compound & symmetry & method & 1D u$_{rms}$(Eu) at 298 K [Å] & 1D u$_{rms}$(H) at 298 K [Å] & 1D u$_{rms}$(Cl) at 298 K [Å] \\
\hline
tetragonal europium hydride chloride & P4/nmm & DFT-r2SCAN & 0.094 & 0.153 & 0.107 \\